{"formula": "MgO", "sg": "Fm-3m", "case": "Mn on Mg's site, charge 0, spin 5/2, about Oh symmetry", "xc": "DFT-HSE06", "net unpaired spin on all magnesium atoms combined [electrons]": 0.03, "net unpaired spin on all manganese atoms combined [electrons]": 4.59, "net unpaired spin on all oxygen atoms combined [electrons]": 0.39}